Computed values

Pt3Ga7 (Im-3m), neutral Ga vacancy (7-fold site), 40-atom cell / PBEsol / density of states within about 0.4 eV of the Fermi level: 0.279 states/eV per atom
wurtzite AlP (P63mc), (10-10) surface, 10.0 Å film / HSE06 / theoretical smallest direct gap: 2.761 eV [experimental value: bulk AlP (F-43m): smallest direct gap 3.6 eV (298 K)]